* bare Si(100), with buckled dimers (p(2×2)), band of the C-C stretch of CH3 bonded to C (mixed with the N-C stretch of CH2 bonded to C and N; the 3rd highest in wavenumber of 3 such; 2 modes per cell) at the reacting site after the step Hf(NEtMe)4 → Hf(NEtMe)3* + NEtMe*, 1.2 nm² cell: DFT-PBEsol (remark: the product may have lower forms) intensity-weighted band center in the harmonic approximation 883 cm^-1
* lanthanum-doped HfO₂ in the polar Pca2_1 phase, La on 6.25% of cation sites with compensating V_O on 1.56% of O sites, (111)-oriented film at -1% epitaxial strain, biaxial, one Hf₃₀La₂O₆₃ special quasirandom structure, uniform switching through the t-phase: DFT-r2SCAN (remark: not checked against measurements; the tetragonal structure is distorted) polarization switching barrier 75.6 meV per formula unit, relative energy of the reversed state (initial state = 0, dopants not redistributed) 50.6 meV per formula unit, spontaneous polarization P_s (half the switched charge along c) 47.5 μC/cm²